Computed values

Calculations on the (11-20) surface of rhombohedral Cd5STe4 (R3m, no. 160) (d_slab = 9.2 Å) with DFT-r2SCAN yield an IP of 5.69 eV. With PBE+D3(BJ), we obtain for orthorhombic CdHgS2 (Pmn21, no. 31) (remark: doubtful: it includes the strain energy of another functional's geometry) an E_f of -0.44 eV atom⁻¹. With DFT (LDA), we obtain for a sheet of Mo4Se7S (R3m) (2 layers) (remark: doubtful) an electron affinity χ of 4.29 eV. With DFT-PBEsol, we obtain for substitutional Si on the Ge site (SiGe) (10-fold site) in rhombohedral MgAu2TiGe2 (R3m, no. 160) (1 of 8 replaced) a substitution energy of 0.01 eV. Calculations on trigonal In2GaAs2Sb (P3m1, no. 156) with RPBE+D3 yield a density of states within about 0.4 eV of the Fermi energy of 0.084 states/eV per atom. Calculations on monoclinic Zr3Si2GeN8 (C2, no. 5) with DFT-PBE yield an E_f of -0.98 eV atom⁻¹. Calculations on a (10-10) film of SnCu (about 7 Å thick) with DFT-PBEsol yield a density of states within about 0.2 eV of the Fermi energy of 0.517 states/eV per atom. With MACE-MPA-0 (machine-learned potential), we obtain for a neutral Sn-on-Pt antisite defect (SnPt) in cubic LiCdPtSn (F-43m, no. 216) (32-atom supercell, referenced to the pure elements) an E_f of 2.34 eV.